r²SCAN run on V_O + F near the Al2O3/In0.5Ga0.5As(001) interface with cation termination, 0.1 Å below interface 1 on the In0.5Ga0.5As side, top Al2O3/cation-terminated In0.5Ga0.5As(001) interface (remark: one site in one model; includes a wider rearrangement of the stack; not checked against measurements) finished: passivation energy referenced to molecular F2 (negative = exothermic, E_F at mid-gap of In0.5Ga0.5As) = -3.94 eV, ΔE_pass for HF → 1/2 H2 passivation (exothermic < 0), E_F at midgap of In0.5Ga0.5As = -1.13 eV
r²SCAN run on oxygen vacancy with added fluorine near the interface between HfO2 and (001) silicon, a-HfO2 region, 1.1 Å from interface 1 (top face of Si(001) facing HfO2) (remark: one site in one model; not checked against measurements) finished: energy change on passivation, with atoms exchanged with F2 molecules and the Fermi level at the centre of the silicon band gap (negative if energy is released) = -4.74 eV, ΔE_rxn for passivation (HF in, 1/2 H2 out, E_F at Si midgap, neg. = exothermic) = -1.93 eV
r²SCAN run on N vacancy with added 2 F near the interface of pseudomorphic Al0.25Ga0.75N on GaN(0001), Ga-face GaN(0001)/Al0.25Ga0.75N, interface no. 1, 1.6 Å on the GaN side (remark: one site in one model; not checked against measurements) finished: passivation energy referenced to molecular F2 (negative = exothermic, E_F at mid-gap of GaN) = -6.99 eV, passivation reaction energy (negative if exothermic) from 2 HF, releasing H2 (Fermi level at mid-gap of GaN) = -1.36 eV
HISS run on C on O's site with added F near the interface of amorphous HfO2 on amorphous InGaZnO4, 0.9 Å into the amorphous InGaZnO4 from interface 1 (remark: one site in one model; includes a wider rearrangement of the stack; its depth differs with its charge; an unsure charge correction; not checked against measurements) finished: ΔE of the passivation reaction with F2 molecules as reference, E_F = midgap of a-InGaZnO4 (ΔE < 0 exothermic) = -4.27 eV, reaction energy for passivating the defect with HF and liberating 1/2 H2, Fermi level at the middle of the amorphous InGaZnO4 band gap (exothermic negative) = -1.23 eV